a tetragonal RhCo2(0 0 1) slab (space group P4/nmm) (slab thickness = 10.4 Å) was studied in PBEsol, where its electronic density of states near the Fermi level (within about 0.2 eV) equals 1.496 states/eV per atom, its spin polarisation near the Fermi level equals -37.48 % and its highest spin magnetic moment among all atomic sites equals 1.806 μB.
Within PET-OMat-S (machine-learned potential), rhombohedral Cu4Rh2Al9 (space group R3) is found to have a polycrystalline transverse sound velocity of 3.572 km/s and a Debye temperature Θ_D from the average sound velocity of 477.2 K.